Simulation summary

With r2SCAN+rVV10, we obtain for Cu3In2Sn3 (R-3m) (on the lattice of Ag3In2Sn3) (remark: doubtful) an electronic density of states near the Fermi level (within about 0.2 eV) of 0.344 states/eV per atom. With r2SCAN, we obtain for Ga3Ru7 (C2/m) an electronic density of states near the Fermi level (within about 0.2 eV) of 0.747 states/eV per atom.